WPt₂Ni₂ (space group C2/m), (100)-oriented surface, 9.0-Å-thick slab by HSEsol -> calculated band gap 0.0 eV
RhZn₂Al₆ (space group P6̄2m) by r²SCAN -> calculated band gap 0.0 eV
SrTiO₃ (space group P2₁/m), (010)-oriented surface, 7.7-Å-thick slab by GGA-PBEsol -> calculated band gap 3.7 eV [expt.: bulk SrTiO3 (perovskite): band gap 3.2 eV (indirect, approximate)]
CdSbP (space group C2), (100)-oriented surface, 6.6-Å-thick slab by HISS -> calculated band gap 0.5 eV
Al₂Ge₂O₇ (space group C2/c), (001)-oriented surface, 13.7-Å-thick slab by HSE06@PBE -> calculated band gap 5.4 eV
V₂Pt₃ (space group I4/mmm), (110)-oriented surface, 5.7-Å-thick slab by GGA-PBEsol -> calculated band gap 0.0 eV
Mg₂HgSe₃ (space group Cc), (010)-oriented surface, 12.7-Å-thick slab by r²SCAN -> calculated band gap 2.1 eV
RbScTe₂ (space group R3̄m), (112̄0)-oriented surface, 6.4-Å-thick slab by HISS -> calculated band gap 1.9 eV
Hf₄ZrS₅Se₅ (space group Cm) by r2SCAN+rVV10 -> calculated band gap 0.9 eV
Bi₂Sb₂STe₅ (space group P2/m) by r2SCAN+D3(BJ) -> calculated band gap 0.4 eV
Li₂HfCl₆ (space group R3̄) by LDA -> calculated band gap 3.9 eV
Zn2SnGeP4 (space group I-4) by GGA-PBEsol -> calculated band gap 1.0 eV
Pd₈Cu (space group I4/mmm), (110)-oriented surface, 17.3-Å-thick slab by HISS -> calculated band gap 0.0 eV
Cs₂TlSb (space group Imm2), (100)-oriented surface, 13.8-Å-thick slab by HSE06 -> calculated band gap 0.9 eV
BaAg₂Al (space group R3̄m), (101̄0)-oriented surface, 7.9-Å-thick slab by HSE06 -> calculated band gap 0.0 eV
YSc2Pd3 (space group P4/mmm), (110) surface, 9.4 Å film by HSE06 -> calculated band gap 0.0 eV